PbHgSTe (R3m), neutral Pb-on-Hg antisite, 32-atom cell, from the pure elements | PBE+D3(BJ) (remark: doubtful: it includes the strain energy of another functional's geometry) | defect formation energy: -0.07 eV
CsCl-type TiZn, v$_{\mathrm{Ti}}^{0}$ center, 32-atom cell, Ti-rich | MACE-MPA-0+D3(BJ) (machine-learned potential) | defect formation energy: 2.09 eV
orthorhombic ordered Sn$_{0.5}$Ge$_{0.5}$Se (Pmc2$_{1}$), v$_{\mathrm{Se}}^{0}$ center (next to 1 Ge and 2 Sn), 32-atom cell, from the pure elements | DFT-r2SCAN (remark: doubtful: it includes the strain energy of another functional's geometry) | defect formation energy: 2.37 eV
rhombohedral SnSi$_{5}$C$_{6}$ (R3), v$_{\mathrm{Si}}^{0}$ center (site 3 of 3), 24-atom cell, from the pure elements | PBE+D3 (remark: doubtful: it includes the strain energy of another functional's geometry) | defect formation energy: 7.72 eV
Ge3Si7 (C2), neutral Ge vacancy (site 2 of 2), 40-atom cell, Ge-rich | DFT-PBE | defect formation energy: 3.54 eV
rhombohedral Ge$_{3}$C (R3m), C$_{\mathrm{Ge}}^{0}$ center (next to 3 C), 28-atom cell, Ge-rich | DFT-PBEsol | defect formation energy: 2.06 eV
SnSi3C4 (P-43m), neutral Si-on-C antisite, 32-atom cell, from the pure elements | SCAN (remark: doubtful: it includes the strain energy of another functional's geometry) | defect formation energy: 3.21 eV
Ta3CN2 (R32), neutral C vacancy, 24-atom cell, from the pure elements | DFT-r2SCAN | defect formation energy: 2.19 eV